formula; space group; system; functional; remark; result
MgCd3SeTe3; Pm; -; LAK; doubtful: it includes the strain energy of another functional's geometry; energy of formation -0.75 eV/atom
InGaPSb; P3m1; [0001]–[1-100] shear strain: +6.75%; DFT-HSE06; -; lowest optical phonon at the zone centre (negative if imaginary) 48.41 cm⁻¹